monoclinic Ag₃ScO₃ (space group P2₁/m, no. 11) | r2SCAN+rVV10 | mass per unit volume: 7.03 g/cm³ | decomposition energy (negative if stable): 47 meV/atom | cohesive energy E_c: 4.65 eV atom⁻¹
monoclinic BiPtAlSe₄ (space group C2/m, no. 12) | r2SCAN+rVV10 | mass per unit volume: 7.93 g/cm³ | decomposition energy (negative if stable): 128 meV/atom | cohesive energy E_c: 3.84 eV atom⁻¹ | DOS at the Fermi level: 0.19 per eV per atom